First-principles data

W3O5 [P21] / r²SCAN / density: 11.62 g/cm³ / energy above competing phases: 141 meV/atom / cohesive energy: 6.59 eV/atom / states at Fermi level: 0.30 per eV per atom